1. gallium arsenide (GaAs), native arsenic interstitial, charge 0, spin 1/2, about Cs symmetry, nucleus: As with 3 Ga at 2.35 to 2.73 Å and 1 As at 2.38 Å, part of the defect and with the most spin: r2SCAN on HSE06 geometries quadrupole coupling eQVzz/h of ⁷⁵As -151 MHz, net spin on the atom (in its Voronoi cell) 0.392 electrons